First-principles data

## SiTeO5 (I-4)
r²SCAN+rVV10 results
formation energy: -1.81 eV/atom

## PdCu2Bi (Pmmn)
r²SCAN+rVV10 results
formation energy: 0.00 eV/atom

## Na9Fe4VMo5O28 (R3m)
r²SCAN+U results
formation energy: -2.04 eV/atom

## AlNbMoO7 (P21)
r²SCAN+rVV10 results
formation energy: -2.68 eV/atom

## Ir6Ge (Pmc21)
r²SCAN results
formation energy: -0.05 eV/atom

## YPt2In (Fm-3m)
r²SCAN results
formation energy: -0.99 eV/atom

## Y2CoS5 (Pnnm)
r²SCAN+rVV10 results
formation energy: -1.60 eV/atom

## NbSn2 (I4/mcm)
r²SCAN+rVV10 results
formation energy: -0.12 eV/atom

## ScIn2N3 (Cm)
r²SCAN results
formation energy: -0.70 eV/atom

## CoRh3O6 (R3m)
r²SCAN+U results
formation energy: -1.07 eV/atom

## La8CoPd7As8 (P-6m2), no spin
r²SCAN results
formation energy: -1.33 eV/atom

## InGa5N4 (P3m1)
r²SCAN results
formation energy: -0.50 eV/atom